{"compound": "Tb4MgNi", "space_group": "F-43m", "method": "r2SCAN", "remark": "4f moments left out", "net moment [μB per atom]": 0.00}
{"compound": "Cu15GaB16Se16S16", "space_group": "P1", "method": "r2SCANh", "net moment [μB per atom]": 0.00}